Relaxed structures from a DFT study of interstitial Au at the Lomer edge dislocation in Si (Fd-3m)

They can include metastable forms and reference structures, such as a clean host or a free molecule. Learned potentials proposed many of the starting structures, and made any amorphous part.

The defect in the dipole's cell (AuSi560, charge -1), relaxed in r2SCAN:
561
Lattice="19.118 -19.3038 -1.9265 19.1181 19.3038 1.9234 0 0 15.3992" pbc="T T T"
Si 31.263 -6.059 -0.075
Si 19.236 -17.232 0.015
Si 21.244 -15.855 0.006
Si 17.462 -15.779 0.043
Si 15.893 -11.682 0.01
Si 19.635 -11.729 0.007
Si 23.469 -11.727 -0.003
Si 12.124 -11.567 0.01
Si 25.442 -10.363 -0.008
Si 14.045 -10.3 0.008
Si 17.78 -10.32 0.006
Si 21.551 -10.337 -0.001
Si 8.273 -6.48 0.006
Si 12.107 -6.479 0.005
Si 15.81 -6.317 0.005
Si 19.503 -6.199 0.002
Si 23.356 -6.176 0
Si 27.256 -6.096 -0.01
Si 10.19 -5.241 0.004
Si 6.495 -5.027 0.005
Si 13.886 -5.027 0.003
Si 17.553 -4.816 0
Si 21.356 -4.806 -0.002
Si 25.217 -4.733 0.002
Si 29.218 -4.743 -0.047
Si 33.354 -4.735 0.025
Si 9.007 -1.245 0.002
Si 11.385 -1.245 0.002
Si 5.438 -0.76 0.004
Si 14.958 -0.76 -0.001
Si 1.594 -0.698 0.011
Si 18.817 -0.702 -0.001
Si 22.675 -0.657 0
Si 26.577 -0.563 0.019
Si 35.994 -0.641 0.022
Si 32.296 -0.35 0.183
Au 29.436 -2.908 1.675
Si 18.878 -18.582 1.935
Si 21.41 -14.486 1.931
Si 19.557 -13.08 1.943
Si 23.404 -13.127 1.924
Si 15.828 -12.995 1.936
Si 10.191 -9.023 1.933
Si 14.041 -9.019 1.934
Si 17.772 -8.988 1.932
Si 21.539 -8.954 1.928
Si 25.427 -8.942 1.927
Si 29.304 -8.903 1.907
Si 8.262 -7.755 1.932
Si 12.119 -7.754 1.931
Si 15.882 -7.629 1.931
Si 19.611 -7.564 1.928
Si 23.449 -7.57 1.926
Si 27.338 -7.491 1.931
Si 10.195 -3.995 1.929
Si 6.594 -3.726 1.93
Si 13.798 -3.725 1.928
Si 17.368 -3.458 1.924
Si 21.181 -3.429 1.92
Si 25.122 -3.301 1.91
Si 33.547 -3.299 1.933
Si 8.51 -2.478 1.928
Si 11.881 -2.478 1.928
Si 5.008 -2.095 1.929
Si 15.386 -2.094 1.924
Si 19.17 -2.048 1.922
Si 23.016 -2.017 1.917
Si 35.639 -2.009 1.934
Si 27.048 -1.924 1.898
Si 7.953 1.904 1.926
Si 12.443 1.903 1.923
Si 3.965 2.033 1.931
Si 16.437 2.03 1.923
Si 20.292 2.062 1.923
Si 24.085 2.097 1.921
Si 27.645 2.426 1.911
Si 31.01 2.465 1.935
Si 10.197 3.123 1.922
Si 6.061 3.354 1.925
Si 14.336 3.353 1.922
Si 18.279 3.444 1.922
Si 22.107 3.464 1.924
Si 25.719 3.685 1.919
Si 32.936 3.715 1.939
Si 29.313 3.97 1.927
Si 8.257 7.496 1.918
Si 12.128 7.499 1.916
Si 16.033 7.58 1.92
Si 19.876 7.565 1.924
Si 23.616 7.612 1.926
Si 27.38 7.733 1.93
Si 10.189 8.942 1.915
Si 14.056 8.949 1.915
Si 17.955 8.962 1.925
Si 21.728 8.978 1.927
Si 25.458 9 1.929
Si 29.31 9.001 1.93
Si 23.688 12.987 1.93
Si 16.12 13.137 1.938
Si 19.989 13.105 1.932
Si 18.133 14.502 1.937
Si 21.942 14.487 1.931
Si 17.617 -14.447 1.964
Si 31.724 -1.816 1.98
Si 34.625 2.187 2.012
Si 29.334 -4.43 3.673
Si 25.44 -10.367 3.848
Si 19.521 -6.192 3.849
Si 23.393 -6.153 3.839
Si 27.384 -5.961 3.796
Si 31.253 -5.966 3.804
Si 17.567 -4.815 3.849
Si 21.382 -4.802 3.842
Si 25.28 -4.722 3.816
Si 33.353 -4.718 3.837
Si 14.966 -0.761 3.849
Si 18.832 -0.704 3.847
Si 22.704 -0.66 3.842
Si 26.632 -0.56 3.801
Si 12.835 0.551 3.849
Si 16.771 0.675 3.847
Si 20.642 0.715 3.846
Si 24.518 0.768 3.847
Si 28.13 1.202 3.847
Si 10.196 4.586 3.846
Si 6.18 4.752 3.85
Si 14.212 4.752 3.846
Si 18.103 4.815 3.847
Si 21.92 4.818 3.849
Si 25.616 4.997 3.844
Si 8.236 6.05 3.845
Si 12.154 6.052 3.843
Si 16.105 6.178 3.846
Si 19.971 6.199 3.85
Si 23.688 6.293 3.848
Si 14.051 10.39 3.837
Si 12.127 11.852 3.824
Si 19.217 -17.241 3.86
Si 21.23 -15.861 3.853
Si 17.418 -15.82 3.877
Si 15.888 -11.686 3.862
Si 19.637 -11.725 3.866
Si 23.467 -11.73 3.852
Si 12.119 -11.573 3.863
Si 14.04 -10.304 3.86
Si 17.776 -10.323 3.857
Si 21.553 -10.336 3.856
Si 8.274 -6.479 3.856
Si 12.111 -6.477 3.855
Si 15.819 -6.313 3.854
Si 10.192 -5.241 3.854
Si 6.494 -5.027 3.855
Si 13.892 -5.026 3.853
Si 9.006 -1.244 3.853
Si 11.385 -1.244 3.852
Si 5.427 -0.761 3.855
Si 1.567 -0.701 3.86
Si 35.941 -0.652 3.862
Si 32.058 -0.501 3.897
Si 7.557 0.551 3.851
Si 3.625 0.676 3.855
Si 34.16 0.812 3.902
Si 30.521 1.223 3.858
Si 33.017 5.019 3.863
Si 29.311 5.217 3.855
Si 27.392 6.455 3.854
Si 31.229 6.46 3.858
Si 17.959 10.349 3.854
Si 21.729 10.312 3.854
Si 25.459 10.283 3.856
Si 16.046 11.738 3.858
Si 19.888 11.738 3.856
Si 23.618 11.674 3.855
Si 22.146 15.844 3.855
Si 18.346 15.877 3.859
Si 20.351 17.259 3.857
Si 27.383 -7.436 5.724
Si 29.316 -3.095 5.693
Si 27.051 -1.885 5.739
Si 18.862 -18.588 5.783
Si 17.595 -14.472 5.796
Si 21.401 -14.493 5.777
Si 19.541 -13.098 5.784
Si 23.396 -13.135 5.771
Si 15.823 -13.001 5.787
Si 10.191 -9.022 5.782
Si 14.043 -9.016 5.782
Si 17.778 -8.984 5.779
Si 21.553 -8.942 5.772
Si 25.457 -8.907 5.752
Si 29.314 -8.891 5.751
Si 8.262 -7.754 5.781
Si 12.121 -7.753 5.78
Si 15.886 -7.627 5.778
Si 19.62 -7.56 5.773
Si 23.467 -7.555 5.761
Si 10.193 -3.994 5.778
Si 6.586 -3.724 5.779
Si 13.801 -3.724 5.777
Si 17.379 -3.458 5.773
Si 21.205 -3.431 5.767
Si 25.156 -3.335 5.75
Si 33.474 -3.33 5.774
Si 8.506 -2.478 5.777
Si 11.881 -2.478 5.777
Si 4.995 -2.097 5.779
Si 15.393 -2.096 5.773
Si 19.186 -2.05 5.77
Si 23.046 -2.017 5.762
Si 35.584 -2.011 5.781
Si 31.587 -1.873 5.792
Si 7.948 1.903 5.775
Si 12.444 1.903 5.772
Si 3.954 2.029 5.779
Si 16.44 2.029 5.771
Si 20.296 2.06 5.77
Si 24.088 2.099 5.767
Si 34.56 2.126 5.819
Si 27.629 2.452 5.766
Si 31.007 2.466 5.78
Si 10.196 3.123 5.771
Si 6.055 3.352 5.774
Si 14.337 3.352 5.771
Si 18.281 3.444 5.772
Si 22.107 3.464 5.774
Si 25.706 3.702 5.774
Si 32.928 3.715 5.788
Si 29.312 3.974 5.784
Si 8.26 7.501 5.768
Si 12.128 7.503 5.766
Si 16.031 7.583 5.769
Si 19.876 7.565 5.776
Si 23.619 7.606 5.776
Si 27.381 7.728 5.782
Si 10.194 8.951 5.76
Si 14.054 8.955 5.764
Si 17.956 8.961 5.777
Si 21.73 8.974 5.777
Si 25.46 8.996 5.781
Si 29.308 8.999 5.782
Si 23.687 12.988 5.78
Si 19.986 13.109 5.78
Si 16.118 13.151 5.778
Si 18.128 14.503 5.78
Si 21.939 14.487 5.779
Si 29.31 -4.543 7.637
Si 19.214 -17.244 7.706
Si 21.226 -15.863 7.701
Si 17.408 -15.832 7.715
Si 15.89 -11.684 7.707
Si 19.635 -11.728 7.7
Si 23.47 -11.727 7.685
Si 12.122 -11.569 7.709
Si 25.444 -10.36 7.67
Si 14.043 -10.302 7.706
Si 17.778 -10.322 7.702
Si 21.552 -10.338 7.691
Si 8.273 -6.478 7.705
Si 12.11 -6.476 7.704
Si 15.818 -6.313 7.702
Si 19.52 -6.193 7.696
Si 23.388 -6.159 7.687
Si 27.346 -6.017 7.668
Si 31.271 -6.01 7.674
Si 10.191 -5.24 7.703
Si 6.492 -5.027 7.704
Si 13.892 -5.026 7.702
Si 17.567 -4.815 7.698
Si 21.382 -4.803 7.691
Si 25.276 -4.73 7.677
Si 33.342 -4.724 7.7
Si 9.003 -1.244 7.701
Si 11.383 -1.244 7.701
Si 5.419 -0.763 7.703
Si 14.967 -0.761 7.697
Si 1.553 -0.705 7.707
Si 18.835 -0.705 7.694
Si 22.707 -0.665 7.688
Si 35.917 -0.661 7.708
Si 26.651 -0.55 7.675
Si 31.974 -0.546 7.74
Si 7.552 0.55 7.699
Si 12.835 0.55 7.697
Si 3.615 0.673 7.703
Si 16.773 0.674 7.695
Si 20.645 0.714 7.693
Si 24.517 0.766 7.689
Si 34.112 0.775 7.73
Si 28.122 1.229 7.703
Si 30.508 1.235 7.711
Si 10.195 4.586 7.694
Si 6.178 4.751 7.697
Si 14.211 4.753 7.695
Si 18.101 4.816 7.695
Si 21.918 4.819 7.698
Si 25.612 5 7.704
Si 33.014 5.011 7.715
Si 29.309 5.21 7.716
Si 8.236 6.051 7.691
Si 12.154 6.053 7.691
Si 16.103 6.181 7.694
Si 19.97 6.2 7.7
Si 23.686 6.295 7.703
Si 27.393 6.453 7.709
Si 31.226 6.454 7.712
Si 21.728 10.313 7.702
Si 25.459 10.283 7.704
Si 14.051 10.398 7.683
Si 17.955 10.355 7.701
Si 16.042 11.748 7.699
Si 19.886 11.739 7.703
Si 23.618 11.674 7.704
Si 12.129 11.866 7.657
Si 22.127 15.845 7.704
Si 18.304 15.874 7.707
Si 20.322 17.256 7.705
Si 18.877 -18.582 9.633
Si 17.604 -14.464 9.628
Si 21.407 -14.489 9.621
Si 19.548 -13.091 9.624
Si 23.402 -13.128 9.613
Si 15.828 -12.997 9.632
Si 10.191 -9.022 9.631
Si 14.042 -9.017 9.629
Si 17.773 -8.987 9.625
Si 21.539 -8.954 9.615
Si 25.427 -8.943 9.596
Si 29.305 -8.906 9.608
Si 8.261 -7.754 9.629
Si 12.119 -7.753 9.628
Si 15.883 -7.628 9.626
Si 19.612 -7.564 9.619
Si 23.449 -7.572 9.604
Si 27.341 -7.496 9.577
Si 10.191 -3.994 9.627
Si 6.585 -3.725 9.628
Si 13.798 -3.724 9.626
Si 17.373 -3.458 9.622
Si 21.193 -3.434 9.616
Si 25.133 -3.342 9.606
Si 33.474 -3.332 9.635
Si 29.295 -3.094 9.575
Si 8.504 -2.478 9.626
Si 11.879 -2.478 9.626
Si 4.994 -2.096 9.628
Si 15.389 -2.095 9.622
Si 19.179 -2.049 9.619
Si 23.03 -2.016 9.614
Si 35.584 -2.011 9.635
Si 27.027 -1.894 9.604
Si 7.947 1.902 9.623
Si 12.442 1.902 9.62
Si 3.952 2.028 9.626
Si 16.437 2.029 9.619
Si 20.291 2.059 9.616
Si 24.086 2.096 9.615
Si 27.625 2.439 9.645
Si 31.003 2.449 9.648
Si 10.194 3.122 9.618
Si 6.054 3.351 9.621
Si 14.335 3.352 9.618
Si 18.279 3.443 9.617
Si 22.104 3.462 9.62
Si 25.706 3.697 9.633
Si 32.922 3.707 9.642
Si 29.31 3.962 9.646
Si 8.261 7.503 9.612
Si 12.128 7.505 9.613
Si 16.029 7.586 9.618
Si 19.873 7.568 9.624
Si 23.616 7.61 9.628
Si 27.381 7.731 9.632
Si 10.194 8.956 9.604
Si 14.052 8.961 9.611
Si 17.953 8.966 9.625
Si 21.728 8.976 9.627
Si 25.459 8.998 9.629
Si 29.309 9.001 9.63
Si 23.683 12.989 9.628
Si 16.113 13.148 9.628
Si 19.981 13.109 9.629
Si 18.12 14.503 9.631
Si 21.934 14.487 9.629
Si 31.58 -1.886 9.683
Si 34.544 2.107 9.651
Si 29.223 -4.611 11.437
Si 21.24 -15.855 11.55
Si 23.465 -11.732 11.539
Si 25.438 -10.371 11.528
Si 21.55 -10.338 11.544
Si 19.504 -6.199 11.543
Si 23.354 -6.179 11.529
Si 27.285 -6.07 11.496
Si 31.258 -6.008 11.55
Si 17.555 -4.816 11.548
Si 21.357 -4.806 11.541
Si 25.225 -4.747 11.525
Si 14.959 -0.76 11.546
Si 18.82 -0.704 11.543
Si 22.677 -0.664 11.538
Si 26.604 -0.56 11.537
Si 7.555 0.551 11.549
Si 12.831 0.551 11.546
Si 16.764 0.675 11.544
Si 20.628 0.718 11.541
Si 24.491 0.767 11.541
Si 10.195 4.585 11.541
Si 6.178 4.751 11.543
Si 14.212 4.751 11.542
Si 18.104 4.812 11.542
Si 21.918 4.82 11.544
Si 8.235 6.05 11.536
Si 12.154 6.052 11.537
Si 16.107 6.174 11.538
Si 19.97 6.2 11.546
Si 14.051 10.392 11.542
Si 12.123 11.855 11.536
Si 19.231 -17.235 11.555
Si 17.439 -15.805 11.554
Si 15.892 -11.684 11.557
Si 19.634 -11.73 11.551
Si 12.124 -11.568 11.559
Si 14.045 -10.3 11.555
Si 17.779 -10.321 11.552
Si 8.272 -6.479 11.554
Si 12.107 -6.478 11.553
Si 15.811 -6.316 11.55
Si 10.189 -5.241 11.552
Si 6.492 -5.027 11.553
Si 13.886 -5.026 11.551
Si 33.344 -4.711 11.569
Si 9.003 -1.245 11.551
Si 11.382 -1.244 11.55
Si 5.425 -0.762 11.552
Si 1.566 -0.702 11.555
Si 35.941 -0.658 11.559
Si 32.017 -0.531 11.627
Si 3.623 0.676 11.553
Si 34.14 0.784 11.582
Si 28.119 1.197 11.578
Si 30.511 1.221 11.586
Si 25.614 5.002 11.557
Si 33.019 5.016 11.561
Si 29.314 5.218 11.564
Si 23.686 6.296 11.553
Si 27.394 6.455 11.557
Si 31.232 6.46 11.558
Si 21.727 10.314 11.552
Si 25.457 10.285 11.553
Si 17.954 10.355 11.552
Si 16.039 11.749 11.554
Si 19.885 11.74 11.553
Si 23.616 11.675 11.552
Si 22.126 15.844 11.554
Si 18.304 15.873 11.558
Si 20.321 17.256 11.556
Si 27.343 -7.497 13.444
Si 28.616 -3.412 13.373
Si 18.913 -18.576 13.486
Si 17.606 -14.462 13.489
Si 21.409 -14.487 13.477
Si 19.55 -13.09 13.479
Si 23.403 -13.127 13.47
Si 15.831 -12.993 13.485
Si 10.191 -9.021 13.481
Si 14.043 -9.017 13.48
Si 17.774 -8.987 13.477
Si 21.541 -8.952 13.47
Si 25.428 -8.944 13.453
Si 29.301 -8.921 13.454
Si 8.262 -7.754 13.48
Si 12.12 -7.753 13.479
Si 15.883 -7.627 13.477
Si 19.612 -7.562 13.473
Si 23.452 -7.567 13.465
Si 10.19 -3.996 13.478
Si 6.595 -3.727 13.479
Si 13.787 -3.727 13.476
Si 17.338 -3.463 13.473
Si 21.107 -3.447 13.469
Si 24.908 -3.383 13.458
Si 33.66 -3.356 13.517
Si 8.509 -2.478 13.477
Si 11.873 -2.479 13.476
Si 5.012 -2.095 13.479
Si 15.368 -2.095 13.473
Si 19.13 -2.05 13.471
Si 22.906 -2.02 13.47
Si 35.691 -2.007 13.494
Si 26.711 -1.943 13.472
Si 7.951 1.904 13.472
Si 12.442 1.903 13.471
Si 3.961 2.032 13.476
Si 16.436 2.029 13.47
Si 20.291 2.061 13.47
Si 24.079 2.104 13.466
Si 34.59 2.151 13.485
Si 27.637 2.444 13.495
Si 31.017 2.467 13.499
Si 10.196 3.124 13.468
Si 6.059 3.354 13.471
Si 14.335 3.353 13.469
Si 18.278 3.444 13.469
Si 22.102 3.468 13.467
Si 25.71 3.695 13.481
Si 32.938 3.719 13.489
Si 29.318 3.972 13.49
Si 8.256 7.493 13.462
Si 12.128 7.496 13.463
Si 16.038 7.572 13.462
Si 19.876 7.565 13.473
Si 23.616 7.611 13.477
Si 27.38 7.734 13.48
Si 10.189 8.938 13.457
Si 14.064 8.937 13.454
Si 17.955 8.961 13.474
Si 21.728 8.977 13.476
Si 25.458 9 13.478
Si 29.311 9.001 13.48
Si 23.684 12.988 13.477
Si 19.984 13.108 13.478
Si 16.112 13.15 13.484
Si 18.127 14.505 13.485
Si 21.938 14.487 13.479
Si 32.045 -1.701 13.711
Si 30.02 -2.324 14.789
Si 7.563 0.553 15.4
Si 12.831 0.552 15.398
Si 3.64 0.68 15.405
Si 16.763 0.676 15.396
Si 20.626 0.718 15.397
Si 24.489 0.776 15.385
Si 28.142 1.158 15.388
Si 30.558 1.2 15.411
Si 10.196 4.585 15.394
Si 6.18 4.751 15.397
Si 14.212 4.75 15.394
Si 18.104 4.814 15.395
Si 21.92 4.817 15.397
Si 25.614 5.002 15.403
Si 33.024 5.019 15.414
Si 29.314 5.225 15.409
Si 8.235 6.049 15.392
Si 12.154 6.05 15.391
Si 16.105 6.176 15.393
Si 19.971 6.198 15.398
Si 23.686 6.296 15.402
Si 27.392 6.458 15.405
Si 31.235 6.462 15.408
Si 21.728 10.314 15.401
Si 25.458 10.285 15.403
Si 14.068 10.364 15.374
Si 17.957 10.352 15.4
Si 16.042 11.742 15.403
Si 19.886 11.74 15.403
Si 23.617 11.675 15.403
Si 12.141 11.796 15.362
Si 22.156 15.842 15.404
Si 18.378 15.868 15.413
Si 20.367 17.26 15.409
Si 34.3 0.921 15.476
